First-principles data

[PBEsol on r2SCAN+rVV10 geometries] free-standing HfO₂ slab (parent phase: polar orthorhombic Pca21, orientation: (001), cation layers: 8), polarization along c, 1 OH⁻ adsorbed on the positive surface and 1 H⁺ on the negative surface per 26 Å² cell (remark: not checked against measurements): surface energy (mean of both faces, relative to the crystal and free H2O at 0 K) = 1.27 J/m2, energy relative to the bulk monoclinic (P21/c) phase and free H2O at 0 K = 319.1 meV per cation, energy of the crystal that it was cut from relative to the bulk monoclinic (P21/c) phase = 60.0 meV per cation
[HSE06 on r2SCAN+rVV10 geometries] free-standing ZrO₂ slab (parent phase: polar orthorhombic Pca21, orientation: (010), cation layers: 6), polar axis [001], H₂O-covered surfaces (1 H₂O/27 Å² each) (remark: the same calculation in r2SCAN+rVV10 missed its lab check): surface energy (mean of both faces, relative to the crystal and free H2O at 0 K) = 0.75 J/m2, energy change from the bare film (per H2O taken up, negative if favorable) = -1.665 eV
[HSE06 on r2SCAN+rVV10 geometries] free-standing Hf₀.₅Zr₀.₅O₂ slab (parent phase: polar orthorhombic Pca21, orientation: (100), cation layers: 4), c as the polar axis, Hf layers alternating with Zr layers, each surface carrying 2 adsorbed H₂O per 26 Å² (remark: the same calculation in r2SCAN+rVV10 missed its lab check): surface energy (mean of both faces, relative to the crystal and free H2O at 0 K) = 0.02 J/m2, energy change from the bare film (per H2O taken up, negative if favorable) = -1.102 eV
[one-shot HSE06 on r2SCAN+rVV10 orbitals and geometries] (001)-oriented freestanding β-Ga₂O₃ (C2/m) film 6 cation layers thick, indexed on a 12.2 × 3.0 × 5.8 Å cell, 2×1 cell, with 2 × (O replaced by 2 F) on each face per 37 Å² cell (remark: not checked against measurements): surface energy (mean of both faces, relative to the crystal and free HF and H2O at 0 K) = -0.30 J/m2, energy relative to the bulk β (C2/m) phase and free HF and H2O at 0 K = -58.1 meV per cation, energy change from the bare film (per O replaced by 2 F, taking up HF and giving off H2O, negative if favorable) = -2.031 eV, change in ionisation energy from the bare film (from the bulk band edge, mean of both faces) = 0.59 eV
[LDA on rescaled PBEsol geometries] CoSi₂(153) surface, fluorite structure, unreconstructed, vicinal to (111), terraces terminated by a complete Si-Co-Si trilayer, most stable edge termination in PBEsol at mid-range chemical potentials, lowest-coordinated atom 5-fold Si, Si excess of 1 per period relative to bulk plus terraces (remark: not checked against measurements): surface energy (chemical potentials midway between the pure elements' limits) = 2.17 J/m2
[RPBE on rescaled PBEsol geometries] NiSi₂(132) surface, unreconstructed fluorite lattice, miscut from (111), terraces capped by a whole Si-Ni-Si triple layer, second most favourable edge in PBEsol with chemical potentials halfway between their limits, 5-coordinate Si as the most undercoordinated atom, 1 additional Si atom per repeat compared with the bulk and terraces (remark: not checked against measurements): surface energy (chemical potentials midway between the pure elements' limits) = 1.14 J/m2
[LDA on r2SCAN+rVV10 geometries] freestanding anatase (I41/amd) TiO₂ (100) slab with 8 cation layers, 2×1 cell, with 4 × (O replaced by 2 F) on each face per 72 Å² cell (remark: not checked against measurements): surface energy (mean of both faces, relative to the crystal and free HF and H2O at 0 K) = -0.54 J/m2, energy change from the bare film (per O replaced by 2 F, taking up HF and giving off H2O, negative if favorable) = -1.628 eV, magnitude of the difference between its faces' vacuum levels = 0.00 eV
[PBEsol on r2SCAN+rVV10 geometries] free-standing (110) film of 5 cation layers cut from zinc blende (F-43m) GaN, hkl relative to a 4.5 Å × 4.5 Å × 4.5 Å cell, unpassivated (remark: not checked against measurements): surface energy (mean of both faces) = 1.94 J/m2, energy relative to the bulk wurtzite (P63mc) phase = 707.1 meV per cation, energy of the crystal that it was cut from relative to the bulk wurtzite (P63mc) phase = 11.9 meV per cation, magnitude of the difference between its faces' vacuum levels = 0.00 eV